Simulation summary

We ran PET-OMat-S (machine-learned potential) on CsK4CuBi2 [R-3m] and found that its G_H is 4.66 GPa, its modulus of elasticity (Hill average) is 12.39 GPa, its C11 is 26.42 GPa, its C12 is 10.33 GPa, its C13 is 5.74 GPa and its C33 is 16.93 GPa.
We ran r²SCAN on Li substituting for Cu in Ti2TaCu6 [P6/mmm] (16.7% Li) and found that its a-axis lattice constant is 7.374 Å, its unit-cell edge length c is 2.553 Å, its mean dopant-site bond length (CN = 11) is 2.674 Å and its relative change in volume per atom is 1.304 %.
When the (100) surface of In4GaAs2Sb3 [Imm2] (4.4 Å film) is calculated with GGA-PBEsol, the surface energy γ is 0.39 J/m2.
When a (11-20) slab of CaNiSi2 [P63/mmc] (3.8 Å thin film) is calculated with HISS, the theoretical energy band gap is 0.00 eV.